First-principles data

| Compound | Case | Theory | Remark | Shift of the electron barrier (positive if the effective work function rises) [eV] |
|---|---|---|---|---|
| substitutional Sr at the Al site in an amorphous Al₂O₃ stack between Mo(110) electrodes with 6.2 extra O/nm² | distance 2.4 Å to the electrode's outermost atomic plane, interface 1, bonds to 5 O, 8.9×10¹³ cm⁻² | DFT (r2SCAN) | one site in one model; only its sign was checked against measurements | 0.33 |
| interstitial O in a stack of amorphous Al2O3 between TiN(001) electrodes | 2.1 Å inside the electrode from interface 1, 8.6×10¹³ per cm² | DFT-PBEsol | one site in one model; the defect moves or rebonds away from this site; includes a wider rearrangement of the stack; only its sign was checked against measurements | -0.08 |
| Si-substituted Ti site in an a-HfO₂ layer stack contacted by TiN(001) electrodes | topmost electrode plane facing the oxide at interface 1, 5 N + 1 O ligands, Ns = 8.6×10¹³ cm⁻² | hybrid DFT (HSE06) | one site in one model; only its sign was checked against measurements | -0.09 |